{"compound": "(112̄0)-oriented InBP₂ surface", "space_group": "#156", "system": "5.5 Å film", "method": "MACE-MPA-0 (machine-learned potential)", "surface energy σ [J/m^2]": 0.0}
{"compound": "InAlCO", "space_group": "P3m1", "system": "(11-20) surface, 5.1 Å film", "method": "DFT (PBEsol)", "surface energy σ [J/m^2]": 1.3}
{"compound": "(112̄0)-oriented Li₂TaNbO₆ surface", "space_group": "#148", "system": "5.2 Å film", "method": "DFT (PBEsol)", "surface energy σ [J/m^2]": 1.0}
{"compound": "(111)-oriented GdPt₃ surface", "space_group": "#221", "system": "4.7 Å film", "method": "DFT (PBE)", "remark": "doubtful: it includes the strain energy of another functional's geometry", "surface energy σ [J/m^2]": 1.3}
{"compound": "(001)-oriented platinum surface", "system": "11.7 Å film", "method": "EAM (force field)", "surface energy σ [J/m^2]": 1.7, "experiment": "Pt (Fm-3m): mean surface energy = 2.28 J/m² (solid at melting point)"}
{"compound": "(110)-oriented zinc blende gallium nitride surface", "system": "4.8 Å film", "method": "DFT (PBE)", "remark": "doubtful: it includes the strain energy of another functional's geometry", "surface energy σ [J/m^2]": 1.9}
{"compound": "(010)-oriented MnP-type platinum monogermanide surface", "system": "7.5 Å film", "method": "DFT (PBE)", "surface energy σ [J/m^2]": 1.1}
{"compound": "(100)-oriented PbFCl-type BaFCl surface", "system": "4.3 Å film", "method": "PET-MAD-S 1.6 (machine-learned potential)", "surface energy σ [J/m^2]": 0.4}
{"compound": "(110)-oriented Heusler TiFe₂Sn surface", "system": "4.2 Å film", "method": "SevenNet-l3i5 (machine-learned potential)", "surface energy σ [J/m^2]": 1.1}
{"compound": "(110)-oriented In₃Sn₂ surface", "space_group": "#12", "system": "9.2 Å film", "method": "PET-OMAD-S (machine-learned potential)", "surface energy σ [J/m^2]": 0.4}
{"compound": "B3N2P", "space_group": "Imm2", "system": "(100) surface, 8.3 Å film", "method": "DFT (PBE)", "remark": "doubtful: it includes the strain energy of another functional's geometry", "surface energy σ [J/m^2]": 0.9}
{"compound": "SnSi5C2", "space_group": "Cm", "system": "(010) surface, 7.1 Å film", "method": "DFT (PBE)", "surface energy σ [J/m^2]": 1.1}
{"compound": "(112̄0)-oriented K₄NaCl₅ surface", "space_group": "#166", "system": "6.6 Å film", "method": "DFT (PBE)", "surface energy σ [J/m^2]": 0.3}
{"compound": "(010)-oriented Ni₂SiGe surface", "space_group": "#26", "system": "5.7 Å film", "method": "DFT (PBE)", "surface energy σ [J/m^2]": 1.9}
{"compound": "(112̄0)-oriented InAlNSb surface", "space_group": "#160", "system": "7.7 Å film", "method": "DFT-LDA", "surface energy σ [J/m^2]": 0.4}
{"compound": "(100)-oriented PtPd surface", "space_group": "#12", "system": "18.2 Å film", "method": "EAM (force field)", "surface energy σ [J/m^2]": 1.9}